Within HSE06 ΔSCF on r2SCAN geometries, an O atom (neighbours Ga at 1.84 Å (which has 3 O), Zn at 1.94 Å (4 O), Zn at 1.95 Å (4 O), Zn at 2.36 Å (5 O); 3.33 Å from the defect) at an O vacancy (charge 0; the missing O was bonded to 2 Ga and 3 Zn; nearest metals Zn at 1.7 Å, Ga at 1.7 Å, Ga at 2.3 Å, Zn at 2.4 Å and Zn at 2.5 Å) in low-density non-crystalline InGaZnO<sub>4</sub> (mass density 5.53 g/cm³) (remark: not checked against measurements; a learned potential made the glass) is found to have a core-level O 1s binding-energy shift (relative to its element's mean in the defect-free film) of -0.50 eV.
Within LAK ΔSCF on r2SCAN geometries, an O atom (neighbours Ga at 1.90 Å (which has 4 O), Zn at 1.96 Å (3 O), Zn at 2.11 Å (5 O), In at 2.14 Å (5 O); 2.59 Å from the defect) at an O vacancy holding one H (charge +1; as H on metal; the missing O was bonded to 2 In and 2 Zn; nearest metals Zn at 2.0 Å, In at 2.1 Å, In at 2.4 Å, Zn at 2.6 Å and Zn at 3.1 Å) in non-crystalline In–Ga–Zn oxide with [In]:[Ga]:[Zn] = 3:1:1 (remark: not checked against measurements; a learned potential made the glass; without the cell's charged background, about 0.2 eV higher per unit of positive charge) is found to have a core-level O 1s binding-energy shift (relative to its element's mean in the defect-free film) of 1.08 eV.
Within PBEsol ΔSCF on r2SCAN geometries, Pb at the Zr position (Pb<sub>Zr</sub>) in baddeleyite (ZrO<sub>2</sub>) (charge -2, atom: O with 2 Zr at 1.96 to 2.08 Å and 1 Pb at 2.29 Å, 2.3 Å from the defect) (remark: such values missed their lab check) is found to have a core-level O 1s binding-energy shift (relative to the same site in the perfect crystal) of -0.78 eV and a core-level O 1s binding-energy shift (relative to the mean over O's sites in the perfect crystal) of -1.00 eV.
Within PBEsol ΔSCF on r2SCAN geometries, a vacant Si site (Va<sub>Si</sub>) in N2 O1 Si2 (#36) (charge 0, atom: O with 1 Si at 1.56 Å, 2.5 Å from the defect) (remark: such values missed their lab check) is found to have a core-level O 1s binding-energy shift (relative to the perfect crystal) of -3.62 eV.
Within PBEsol ΔSCF on HSE06 geometries, an O atom (bonded to 2 Si at 1.61 to 1.66 Å with an angle of 133°; 5.2 Å from the defect's centre; 1.6 Å into the amorphous SiO2 from the interface) at a regular Si-Si bond with added F (charge -1; 0.4 Å into the Si from the interface) in a stack of SiO<sub>2</sub> film on the Si(001) substrate in model 3 (remark: atoms' shifts narrowly missed their lab check; one small model of the interface; the passivant doesn't stay bonded at the defect; the named bond stays whole, and another breaks) is found to have a core-level O 1s binding-energy shift (relative to the same atom without the defect) of -0.54 eV, an initial-state part of the O 1s shift (relative to the same atom without the defect) of -0.58 eV and a final-state (screening) part of the O 1s shift (relative to the same atom without the defect) of 0.04 eV.
Within r2SCAN ΔSCF on HSE06 geometries, an O atom (bonded to 1 H at 0.98 Å and 2 Al at 1.77 to 1.92 Å; bonded to the added H; 2.6 Å into the amorphous Al2O3 from the interface) at interstitial H (charge +1; 1.6 Å into the amorphous Al2O3 from the interface) in a stack of a-ZrO<sub>2</sub>-coated a-Al<sub>2</sub>O<sub>3</sub> (remark: atoms' shifts narrowly missed their lab check; one small model of the interface; includes this model's interface dipole) is found to have a core-level O 1s binding-energy shift (relative to the mean line inside the amorphous ZrO2 without the defect) of 2.81 eV.
Within PBEsol ΔSCF on r2SCAN geometries, an Al–Al defect pair (Al<sub>Hf</sub>–Al<sub>Hf</sub>) in m-HfO<sub>2</sub> (charge 0, atom: O with 1 O at 1.48 Å, 1 Al at 1.86 Å and 1 Hf at 2.36 Å, 1.9 Å from the defect) (remark: such values missed their lab check) is found to have a core-level O 1s binding-energy shift (relative to the same site in the perfect crystal) of 1.86 eV and a core-level O 1s binding-energy shift (relative to the mean over O's sites in the perfect crystal) of 2.10 eV.
A vacancy–Sb defect pair (Va<sub>O</sub>–Sb<sub>Sn</sub>) in tetragonal rutile SnO<sub>2</sub> (charge +1, atom: O with 2 Sn at 2.04 to 2.07 Å and 1 Sb at 2.13 Å, 2.1 Å from the defect) was studied in HSE06 ΔSCF on r2SCAN geometries (remark: such values missed their lab check), where its core-level O 1s binding-energy shift (relative to the perfect crystal) equals 0.16 eV.
Interstitial Au (Au<sub>i</sub>) in α-quartz SiO<sub>2</sub> (charge +1, atom: O with 2 Si at 1.68 to 1.69 Å and 1 Au at 2.07 Å, 2.1 Å from the defect) was studied in HSE06 ΔSCF on r2SCAN geometries (remark: such values missed their lab check), where its core-level O 1s binding-energy shift (relative to the perfect crystal) equals 1.87 eV.
Within LAK ΔSCF on r2SCAN geometries, an O atom (of a hydroxyl; neighbours In at 2.19 Å (which has 6 O), Zn at 2.24 Å (4 O), In at 2.27 Å (6 O); H at 0.991 Å; 0.99 Å from the defect) at interstitial H (charge -1; as a hydroxyl; nearest metals Zn at 2.1 Å, In at 2.5 Å, In at 2.5 Å, In at 2.6 Å and In at 3.2 Å) in a-In-Zn-O (cation ratio In:Zn = 5:1) (remark: a learned potential made the glass; it may ionize in a larger cell; metals trap two of the electrons, and in HSE06 such forms are almost never as stable as charge +1; without the cell's charged background, about 0.2 eV higher per unit of positive charge) is found to have a core-level O 1s binding-energy shift (relative to its element's mean in the defect-free film) of 1.65 eV.
Within r2SCAN ΔSCF, a hydroxyl's O at interstitial H (charge +1) in non-crystalline In–Ga–Zn oxide with [In]:[Ga]:[Zn] = 1:1:2 (remark: a learned potential made the glass; without the cell's charged background, about 0.2 eV higher per unit of positive charge; some sites include a lasting rearrangement of the glass) is found to have a core-level O 1s binding-energy shift (relative to its element's mean in the defect-free film, mean over 23 sites) of 1.60 eV, a core-level O 1s binding-energy shift (relative to its element's mean in the defect-free film, lowest of 23 sites) of 0.82 eV, a core-level O 1s binding-energy shift (relative to its element's mean in the defect-free film, highest of 23 sites) of 2.29 eV, a core-level O 1s binding-energy shift (relative to its element's mean in the defect-free film, mean over the 4 sites where it's bonded to 1 Ga and 1 Zn) of 1.79 eV, a core-level O 1s binding-energy shift (relative to its element's mean in the defect-free film, mean over the 5 sites where it's bonded to 2 In and 1 Zn) of 1.48 eV and a core-level O 1s binding-energy shift (relative to its element's mean in the defect-free film, mean over the 6 sites where it's bonded to 1 In and 2 Zn) of 1.61 eV.
Within r2SCAN ΔSCF on HSE06 geometries, an O atom (bonded to 1 H at 0.96 Å and 2 Hf at 2.09 to 2.11 Å; bonded to the added H; 0.3 Å into the monoclinic HfO2 from the interface) at interstitial H (charge +1; 0.4 Å into the amorphous SiO2 from the interface) in a stack of HfO<sub>2</sub> (monoclinic, (001) orientation) on SiO<sub>2</sub> (amorphous) (remark: atoms' shifts narrowly missed their lab check; one small model of the interface) is found to have a core-level O 1s binding-energy shift (relative to the same atom without the defect) of 2.84 eV.
Within r2SCAN ΔSCF, an O atom (neighbours Zn at 1.88 Å (which has 3 O), Ga at 1.97 Å (4 O), Zn at 2.04 Å (4 O), Zn at 2.07 Å (4 O); 2.38 Å from the defect) at an O vacancy (charge +2; the missing O was bonded to 1 Ga and 3 Zn; nearest metals Ga at 2.1 Å, Zn at 2.4 Å, Zn at 2.4 Å, Zn at 2.6 Å and Zn at 2.9 Å) in non-crystalline In–Ga–Zn oxide with [In]:[Ga]:[Zn] = 1:3:6 (remark: not checked against measurements; a learned potential made the glass; includes a lasting rearrangement of the glass; without the cell's charged background, about 0.2 eV higher per unit of positive charge) is found to have a core-level O 1s binding-energy shift (relative to its element's mean in the defect-free film) of 0.69 eV.
An O atom (bonded to 2 Si at 1.61 to 1.72 Å with an angle of 159°; 1.7 Å from the defect's centre; 0.1 Å into the amorphous SiO2 from the Si/SiO2 interface at the channel's upper face) at a Si dangling bond (backed by two Si and one O) (charge -1; 0.2 Å into the Si from the Si/SiO2 interface at the channel's upper face) in a stack of HfO2/SiO2 on Si(001) (model 2) was studied in HSE06 ΔSCF (remark: atoms' shifts narrowly missed their lab check; one small model of the interface), where its core-level O 1s binding-energy shift (relative to the same atom without the defect) equals -1.11 eV.
An O atom (bonded to 1 Si at 1.63 Å and 2 Al at 1.78 to 2.00 Å; bonded to the added Si; 3.3 Å into the amorphous Al2O3 from the electrode's outer plane) at Si on Al's site (2.9 Å into the amorphous Al2O3 from the electrode's outer plane) in a stack of Mo(110)/a-Al<sub>2</sub>O<sub>3</sub>/Mo(110) MIM structure with 6.2 added oxygen atoms per nm² was studied in PBEsol ΔSCF on r2SCAN geometries (remark: atoms' shifts narrowly missed their lab check; one small model of the interface; the stack has a lower, rebuilt form; includes a wider rearrangement of the stack), where its core-level O 1s binding-energy shift (relative to the same atom without the defect) equals 1.82 eV, its initial-state part of the O 1s shift (relative to the same atom without the defect) equals 1.61 eV and its final-state (screening) part of the O 1s shift (relative to the same atom without the defect) equals 0.21 eV.
Within HSE06 ΔSCF on r2SCAN geometries, an O atom (neighbours Ga at 1.90 Å (which has 4 O), Ga at 1.99 Å (4 O), In at 2.19 Å (5 O), In at 2.54 Å (5 O); 2.11 Å from the defect) at an O vacancy (charge +2; the missing O was bonded to 3 In; nearest metals In at 2.3 Å, In at 2.4 Å, In at 2.7 Å, Ga at 3.0 Å and Zn at 3.1 Å) in non-crystalline In–Ga–Zn oxide with [In]:[Ga]:[Zn] = 4:2:3 (remark: not checked against measurements; a learned potential made the glass; includes a lasting rearrangement of the glass; without the cell's charged background, about 0.2 eV higher per unit of positive charge) is found to have a core-level O 1s binding-energy shift (relative to its element's mean in the defect-free film) of 0.70 eV.
Within LAK ΔSCF on r2SCAN geometries, an O atom (neighbours In at 2.11 Å (which has 5 O), In at 2.25 Å (6 O), In at 2.25 Å (5 O), In at 2.30 Å (5 O)) in non-crystalline In–Ga–Zn oxide with [In]:[Ga]:[Zn] = 10:1:1 (melt-quench model no. 4, without defects) (remark: not checked against measurements; a learned potential made the glass) is found to have a core-level O 1s binding-energy shift (relative to its element's mean in the defect-free film) of 0.32 eV.
Within LAK ΔSCF on r2SCAN geometries, an O atom (neighbours Zn at 1.95 Å (which has 3 O), Zn at 1.98 Å (4 O), In at 2.09 Å (5 O), In at 2.13 Å (6 O); 2.78 Å from the defect) at an O vacancy (charge 0; the missing O was bonded to 2 In and 2 Zn; nearest metals Zn at 1.6 Å, In at 2.0 Å, Zn at 2.2 Å, In at 2.6 Å and Zn at 2.7 Å) in a-In-Zn-O (cation ratio In:Zn = 1:3) (remark: not checked against measurements; a learned potential made the glass; it may ionize in a larger cell) is found to have a core-level O 1s binding-energy shift (relative to its element's mean in the defect-free film) of -0.43 eV.
An O atom (neighbours Ga at 1.78 Å (which has 4 O), Ga at 1.82 Å (4 O); 2.53 Å from the defect) at interstitial H (charge -1; as H on metal; nearest metals Ga at 1.6 Å, Ga at 2.2 Å, Ga at 2.5 Å, Ga at 2.6 Å and Ga at 3.2 Å) in amorphous form of Ga<sub>2</sub>O<sub>3</sub> was studied in r2SCAN ΔSCF (remark: not checked against measurements; a learned potential made the glass; usually not the lowest form at this charge; includes a lasting rearrangement of the glass; without the cell's charged background, about 0.2 eV higher per unit of positive charge), where its core-level O 1s binding-energy shift (relative to its element's mean in the defect-free film) equals -0.96 eV.